Calculated properties

[DD-RSH-CAM] Al2BGaN4 (I-4), -1% biaxial strain in the (001) plane: calculated min. direct gap = 5.077 eV